We ran PBEsol on InAlB<sub>2</sub>N<sub>4</sub> (I-42m, No. 121) and found that its min. optical phonon freq. at Γ (imag. as negative) is 248.2 cm⁻¹, its mean electronic dielectric constant ε<sub>∞</sub> is 5.908, its isotropically averaged refractive index n(λ → ∞) is 2.431 and its linear birefringence (e-ray index minus o-ray index) is 0.072.
When Ti2Pt2GeSi (R3m) is calculated with PBEsol, the c<sub>13</sub> is 113.0 GPa, the c<sub>33</sub> is 294.1 GPa, the c<sub>44</sub> is 60.97 GPa, the Voigt-Reuss-Hill Poisson ratio ν<sub>VRH</sub> is 0.325, the longitudinal sound velocity v<sub>l</sub> (polycrystalline) is 5.259 km/s and the polycrystalline transverse sound velocity is 2.680 km/s.
When InGa<sub>3</sub>Te<sub>3</sub>S (P3m1, No. 156) is calculated with MACE-MPA-0+D3(BJ) (machine-learned potential) (remark: without LO-TO splitting), the ω<sub>max</sub>(Γ) is 259 cm⁻¹.
When Sc2SiSe (R-3m) is calculated with LDA, the D(E) averaged from about 0.2 eV below to about 0.2 eV above E<sub>F</sub> is 0.282 states/eV per atom and the average v<sub>F</sub> is 4.811 10⁵ m/s.
We ran r2SCAN on Mg<sub>2</sub>SiSeS<sub>3</sub> (P1, No. 1) and found that its effective mass of electrons is 0.46 m₀.
When RbKCaSnO<sub>4</sub> (P2/m, No. 10) (+1.5% (001) biaxial strain) is calculated with PBEsol, the ε<sub>s</sub> is 12.6.
When Ta3Nb3Pt2 (R32) is calculated with PBEsol (remark: doubtful), the phonon-limited basal-plane resistivity at room temperature is 326.0 uOhm cm, the c-axis electron-phonon resistivity at room temperature is 305.5 uOhm cm, the e-ph coupling constant is 2.326 and the electronic MFP λ<sub>e</sub> (T = 300 K) is 0.771 nm.
When B2 MnPd (Pm-3m) (+2% biaxial strain in the (110) plane) is calculated with PBEsol+DMFT (remark: not the ground state), the calculated energy band gap is 0.00 eV. Experiment gives unstrained MnPd (P4/mmm) a band gap of 0 eV (metallic, no gap).
We ran SevenNet-l3i5 (machine-learned potential) on Ag<sub>2</sub>In<sub>2</sub>SeS<sub>3</sub> (C2, No. 5) (+1.5% (001) biaxial strain, out-of-plane dimension fixed) (remark: without LO-TO splitting) and found that its ω<sub>max</sub>(Γ) is 277 cm⁻¹.
We ran HSE06 on Y2ZnFe3 (R-3m) (remark: doubtful) and found that its atomic volume is 19.1 Å^3/atom.
We ran HISS on Ba3Zn2O5 (Immm) and found that its atomic volume is 16.6 Å^3/atom.
When TaNb<sub>2</sub>Au<sub>6</sub> (R-3m, No. 166) (under 4 GPa pressure) is calculated with r2SCAN (remark: without LO-TO splitting), the ω<sub>max</sub>(Γ) is 192 cm⁻¹.